Calculated properties

ZnGaAlS2O2 (C2), -1% biaxial strain in the (001) plane
functional: MACE-MPA-0 (machine-learned potential)
lowest optical phonon at the zone centre (negative if imaginary): 92.87 cm⁻¹

Nb4B2SnTe (P-6m2), -2.4% uniaxial strain along [11-20]
functional: MACE-MPA-0 (machine-learned potential)
lowest optical phonon at the zone centre (negative if imaginary): 73.51 cm⁻¹